Calculated properties

Within r2SCAN+rVV10, the reaction Si-N + CH3OH → Si-OCH3 + H-N of one molecule with one Si-N bond in Si2N2O (amorphous) (single typical site: bond length 1.72 Å, Si under attack with 4 N neighbors, departing N with 3 Si neighbors and angles to the bond of 118° and 128°) (remark: this method missed its lab check on reaction energies; a learned potential made the glass; other bonds change too; the attacked bond doesn't fully break) is found to have a free energy of reaction (each gas at 1 bar, 25 °C) of 2.73 eV, a free energy of reaction (each gas at 1 bar, 400 °C) of 3.54 eV and a free energy of reaction (each gas at 1 bar, 900 °C) of 4.59 eV. SiH4* + F* → SiH3* + HF* at the Si-terminated (021) facet of ZrSi2, Miller indices referred to axes c < a < b was studied in harmonic transition-state theory on r2SCAN+rVV10//rev-vdW-DF2 (remark: the same calculation in rev-vdW-DF2 missed its lab check on barriers; only an estimate, as no saddle converged), where its log10 of the forward rate constant in s⁻¹ (200 °C, per site at unit coverages) equals 1.9, its log10 of the forward rate constant in s⁻¹ (300 °C, per site at unit coverages) equals 3.7, its log10 of the forward rate constant in s⁻¹ (400 °C, per site at unit coverages) equals 5.0 and its log10 of the backward rate constant in s⁻¹ (300 °C, per site at unit coverages) equals 6.2.